First-principles data

We ran GGA-PBEsol on orthorhombic Sn2CuAg5 (space group Pmm2, no. 25) (uniaxially strained by -0.75% along [100]) and found that its a is 4.677 Å, its unit-cell parameter b is 5.833 Å, its lattice parameter c is 5.116 Å, its ρ_calc is 9.997 g/cm^3, its avg. NN distance rNN is 2.865 Å and its shortest Ag nearest-neighbour distance is 2.839 Å. We ran GGA-PBE on rhombohedral Hf5CN4 (space group R-3m, no. 166) (+3% equibiaxial strain in (0001)) and found that its a is 3.321 Å, its lattice parameter c is 38.64 Å, its ρ_calc is 12.96 g/cm^3, its avg. NN distance rNN is 2.296 Å, its shortest Hf nearest-neighbour distance is 2.288 Å and its maximum first-shell bond length around hafnium is 2.356 Å. When hexagonal cupric oxide (space group P6_3/mmc, no. 194) is calculated with PBE+D3(BJ), the a is 3.205 Å, the lattice parameter c is 17.00 Å, the ρ_calc is 5.242 g/cm^3, the avg. NN distance rNN is 1.851 Å, the shortest Cu nearest-neighbour distance is 1.850 Å and the maximum first-shell bond length around copper is 1.851 Å. Experimentally, CuO (monoclinic, C2/c) has a density of 6.45 g/cm³ (293 K). We ran GGA-PBE on MnNi3Ge2 (space group Pnma) and found that its a is 6.109 Å, its unit-cell parameter b is 3.559 Å and its lattice parameter c is 13.99 Å.